Task: estimate the HSE06 on r2SCAN geometries result for an O atom (bonded to 1 In, 1 Ga and 2 Zn; 2.92 Å from the defect) at an O vacancy (charge 0; the missing O was bonded to 3 In and 1 Zn; nearest metals In at 1.5 Å, In at 2.0 Å, In at 2.4 Å, Zn at 2.5 Å and Zn at 3.1 Å) in amorphous form of InGaZnO4 (remark: such values missed their lab check; a learned potential made the glass).
Answer: electric quadrupole coupling constant C_Q of the O-17 nucleus 2.91 MHz